Q: What does GGA-PBEsol give for Zr2Ta2C3 in C2/m?
A: The lowest ω_opt(Γ) (< 0 if imaginary) is 139.2 cm^-1.